At the HSE06 on r²SCAN geometries level, an O atom (bonded to 1 In, 1 Ga and 2 Zn; 3.22 Å from the defect) at an O vacancy (charge +2; the missing O was bonded to 2 In and 1 Ga; nearest metals In at 2.4 Å, In at 2.5 Å, Ga at 2.9 Å, Ga at 3.0 Å and Zn at 3.1 Å) in a-InGaZnO4 (low density, 5.53 g/cc) (remark: such values missed their lab check; a learned potential made the glass) shows a quadrupole coupling C_Q of ¹⁷O of -2.33 MHz.